Computed values

- CsGaTe2 (C2/c, monoclinic): HSE computed least direct gap 2.38 eV, computed band gap with spin-orbit coupling 1.95 eV
- V16Mo16O87Se (Cm): r2SCAN+rVV10 density 3.81 g/cm³, energy above competing phases 92 meV/atom, cohesive energy 5.73 eV/atom
- CuGa3V4O16 (P2/m, monoclinic): r2SCAN+U bulk modulus 108 GPa
- YDS (C2/m, monoclinic): r2SCAN+rVV10 shear modulus 52 GPa, Young's modulus 137 GPa; vs expt.: Y2Si2O7 (γ, P21/c): shear modulus 61 GPa (ceramic), Young's modulus 155 GPa (ceramic)
- SmAg2In (Fm-3m, cubic), neutral vacancy on the Sm sublattice, Sm-rich conditions: r²SCAN formation energy 1.84 eV
- Hf3NbSi4As4 (Pmma): r²SCAN shear modulus 91 GPa, Young's modulus 223 GPa
- LuScPd (I4_1/amd, tetragonal): BEEF-vdW magnetic moment 0.00 μB per atom
- YZr2N3 (I4/mmm, tetragonal): r²SCAN computed band gap 0.00 eV